* interstitial O near the interface of monoclinic HfO2(001) on amorphous SiO2, 0.1 Å into the monoclinic HfO2 from interface 1, bonded to 1 O at charge +2, bonded to 2 Si at charge -2: TASK (remark: one site in one model; includes a wider rearrangement of the stack; the defect moves or rebonds away from this site; not converged with the cell's size; its depth differs with its charge; the same calculation in HSE06 missed its lab check) Fermi level above the monoclinic HfO2 VBM at which charge states +2 and -1 have equal formation energy 1.45 eV
* the reaction Ir(hfac)(CO)2(g) + CH3OH(g) + 7/2 O2(g) → Ir(s) + 3 CF2O(g) + 3 CO2(g) + 2 CO(g) + 3/2 H2(g) + H2O(g), hfac: hexafluoroacetylacetonate: RPBE//rev-vdW-DF2 (remark: this method missed its lab check, putting depositions too far uphill) reaction energy (electronic) -12.92 eV, Δ_rG at 200 °C, p_i = 1 bar for every gas -16.82 eV, Δ_rG at 300 °C, p_i = 1 bar for every gas -17.53 eV, Δ_rG at 400 °C, p_i = 1 bar for every gas -18.25 eV
* am-HfO2 with a surface F concentration of 6.7 at./nm², Cl atom (bonded to 2 F, and to O of the surface) of intact adsorbed ClF3, adsorption density 0.84 nm⁻²: r²SCAN ΔSCF on r²SCAN+rVV10 geometries (remark: not checked against measurements; one small patch, and a learned potential made the glass; the surface is metastable, as it has a lower form; partly dissociated, with a bond stretched by over 18%; at best metastable, as a reacted form is lower; less sure, as electrons probably drifted into a level that the hole pulls down) ΔBE(Cl 2p3/2) vs. gas-phase ClF3 (reference Cl bonded to 3 F) -3.10 eV, final-state effect on the Cl 2p3/2 core-electron binding energy shift from Cl bonded to 3 F in gaseous ClF3 -2.54 eV
* amorphous InGaZnO_x (In/Ga/Zn molar ratio 1/3/6), Zn atom (bonded to 4 O; 3.88 Å from the defect) at an O vacancy holding one H (charge +1; as H on metal; the missing O was bonded to 4 Zn; nearest metals Zn at 1.8 Å, Zn at 2.1 Å, Zn at 2.7 Å, Zn at 2.8 Å and Ga at 3.5 Å): LAK on r²SCAN geometries (remark: such values missed their lab check; a learned potential made the glass) ⁶⁷Zn quadrupolar coupling constant C_Q 17.3 MHz
* Er-substituted polar orthorhombic ZrO2 with Er on 6.25% of cation sites and 1.56% of the O sites vacant to compensate it, (111) epitaxial film, biaxial strain of -2%, alloy modelled by one Zr30Er2O63 SQS, spatially uniform switching by oxygen transit through the metal planes, via Pbcm: r2SCAN (remark: not checked against measurements) polarization switching barrier 132.5 meV per formula unit, energy of the switched state referenced to the as-built state, dopants staying on the same sites 7.3 meV per formula unit, half of the polarisation reversal 2P_s along the c-axis 67.0 μC/cm²
* amorphous InGaZnO_x (In/Ga/Zn molar ratio 2/1/1), O atom (neighbours Ga at 1.86 Å (which has 4 O), Zn at 1.92 Å (4 O), In at 2.14 Å (6 O)), pristine, quenched model 6, 1 eV broadening, energies calibrated against the measured ZnO peak: r²SCAN with half a core hole (remark: not checked against measurements; a learned potential made the glass) X-ray absorption cross-section σ at O K-edge peak 1 of 3 0.75 Mb, σ_abs at O K-edge peak 2 of 3 0.96 Mb, σ_peak (O K-edge XAS, peak 3 of 3) 1.09 Mb
* Cu (Fm-3m, cubic), substitutional Ta-P pair (both on Cu sites), supercell of 108 sites, pair distance 3.59 Å, ideal sites 3.57 Å apart, 4 shared host neighbours: r2SCAN relaxation volume difference ΔΩ_rel (pair minus sum of isolated defects) 0.4 Å³, maximum host-atom displacement 0.07 angstrom, Ta Bader charge 1.15 e, minimum Ta-Cu distance 2.58 angstrom, off-center displacement of Ta 0.03 angstrom, P Bader charge -0.55 e
* Q³ α-cristobalite SiO2(101) surface (4.9 SiOH nm⁻²), band of the symmetric C-H stretch of CH3 bonded to N (2 modes per cell) at the reacting site before the step O-Hf(C5H5)(NMe2)(OH)* + H2O → O-Hf(C5H5)(OH)2* + HNMe2 (earlier: HfCp(NMe2)3 binds at O-H and loses NMe2 as HNMe2, then H2O replaces the grafted group's NMe2 with OH, releasing HNMe2), 1.6 nm² supercell: r²SCAN+rVV10 (remark: such values missed their lab check in r2SCAN+rVV10) mean harmonic wavenumber weighted by IR intensity 2948 cm^-1, anharmonic wavenumber estimated from a Morse potential 2819 cm^-1, harmonic wavenumber with deuterium substituted for hydrogen 2118 cm^-1
* Al(C2H5)Cl adsorbed on Al-terminated D023-ZrAl3(110): rev-vdW-DF2 Al-Cl bond length of the adsorbed species 2.40 angstrom
* reaction AlH(Cp)* → Al(Cp)* + H* on Al/Ru-terminated RuAl(110): r²SCAN+rVV10//rev-vdW-DF2 (remark: this method puts whole depositions too far uphill; an adsorbate's ring lies on the surface, and has nearly left its metal; the slab's lower magnetic state isn't used) ΔE of reaction with adsorbates at infinite separation 0.10 eV
* amorphous InGaZnO_x (In/Ga/Zn molar ratio 1/1/2), O atom (bonded to 1 In, 2 Ga and 1 Zn; 3.21 Å from the defect) at an O vacancy (charge 0; the missing O was bonded to 1 In and 2 Zn; nearest metals Zn at 1.6 Å, Zn at 1.6 Å, In at 2.1 Å, Zn at 2.8 Å and In at 3.0 Å): HSE06 on r²SCAN geometries (remark: such values missed their lab check; a learned potential made the glass) nuclear quadrupole coupling constant C_Q of ¹⁷O 2.06 MHz
* bare tetragonal SrTiO3(001), SrO-ended, ordered monolayer of the thiol C10H5F17S (R-SH → RS* + H*, R = 1H,1H,2H,2H-perfluorodecyl, H* on a surface anion), areal density 1.65 nm⁻², 1-molecule supercell: optB88-vdW on rev-vdW-DF2 geometries (remark: this kind of calculation missed its lab check; such changes were mostly too negative) ΔΦ (vacuum level shift, no band bending) 0.95 eV
* the gas-phase reaction Zn(Me-amd)2 → Zn(Me-amd) + Me-amd, Me-amd: N,N'-dimethylacetamidinato: a collision-limit estimate on r²SCAN-D4//PBE0-D3(BJ) (remark: not checked against measurements) log10(k∞,max/s⁻¹) at 200 °C -16.6, log10(k∞,max/s⁻¹) at 300 °C -10.0, log10(k∞,max/s⁻¹) at 400 °C -5.4
* the aqueous cleavage of the Ge-Si bond of GeH(SiH3)(OH)-SiH3 (a cluster model of SiGe) by NH2O⁻, 3 further explicit waters, etchant at 1 mol/L, an alternative to the lowest path found, associative path: LC-ωPBE-D3(BJ)/SMD//B3LYP-D4 (remark: this method missed its lab check; rough, as a constrained structure stands in for a saddle; ωB97M-V's barriers for Ge and SiGe are far above those from measured etch rates) Gibbs free energy barrier at 25 °C (largest rise from the reactants or any preceding minimum) 99.6 kJ/mol
* WSSe bilayer sliding from AbA BcB to AbA CaC stacking, lower layer Se-W-S and upper layer S-W-Se from the bottom, biaxially strained by +4%, stacking written from the bottom layer up, anion sites capitalized: optB86b-vdW (remark: not checked against measurements; sensitive to the choice of valence shells) shear domain-wall energy per unit length in the FK model 0.895 eV/nm, γ_DW (tensile, Frenkel-Kontorova) 1.417 eV/nm, width of a tensile stacking boundary according to the Frenkel-Kontorova model 5.69 nm
* amorphous ternary oxide containing indium and zinc in a mole ratio of 1 to 5, O atom (bonded to 4 Zn at 1.92 to 2.04 Å) (the higher in coupling of 2 such), melt-quench model no. 3, without defects: r²SCAN with semicore states (remark: such values missed their lab check; a learned potential made the glass; the sign means little, as η is near 1) nuclear quadrupole coupling constant C_Q of ¹⁷O 1.16 MHz